Calculated properties

According to rev-vdW-DF2, the reaction Ru(PhEt)(chd)* + O* → Ru(cyclo[CH2CHCHCHCHCH])(PhEt)* + OH* on Ru(10-15) (PhEt: ethylbenzene, chd: 1,3-cyclohexadiene) (remark: the barrier may be far too high, as the path may not begin at the reactant's lowest pose) has a C-H separation at the saddle point for the dissociating bond of 1.53 Å, a dTS(H-O), forming bond of 1.33 Å, a magnitude of the TS imaginary frequency with the slab atoms held fixed of 1395 cm-1, a net Bader charge of the adsorbate at the transition state of -1.29 e and a ZPE difference between transition state and initial state of -0.17 eV.